Crystal & Space group & Case & Functional & Specific surface energy [J/m2] \\
\hline
Ir2NiSi6 & I4/mmm & (100) surface, 7.9 Å film & PET-OMat-S (machine-learned potential) & 1.28 \\